First-principles data

TiSi, film with its surfaces parallel to the (010) planes, about 9 Å thick, with C for the outermost Si by GGA-PBE → near-Fermi-level density of states (DOS, window half-width ≈ 0.2 eV) 0.463 states/eV per atom
cubic Mg4TiN4 (space group P-43m, cubic), C atom occupying a N lattice site, 25% C by GGA-PBEsol → total spin magnetic moment of the cell 1 μB, maximum spin magnetic moment on a single atom 0.217 μB